Calculated properties

Crystal, Space group, Case, Theory, net μ_spin per cell [μ_B], Largest local magnetic moment (spin contribution) [μ_B]
iron trigallide, "P4_2/mnm, #136", "substitutional lead impurity at the gallium site (PbGa) (2-fold site), doped with 8.33% lead", PBEsol, 0.930, 0.321
lead monoxide, "P4/nmm, #129", "substitutional rhodium impurity at the lead site (RhPb), sublattice concentration 1/16", r2SCAN+rVV10, 1, 0.854
K4H3Cl, Cmmm, "S substituting for Cl, 1 in 8", r2SCAN+rVV10, 1, 0.715
HCuOF, P21/c, "Zn substituting for Cu, 1 in 8", r2SCAN, 1, 0.725